DFT results

We ran GGA-PBEsol on monoclinic SnZnSbP [Cc] and found that its alloy formation enthalpy from the I-42d parent compounds ZnSnSb2 and ZnSnP2 is 20.78 meV/atom.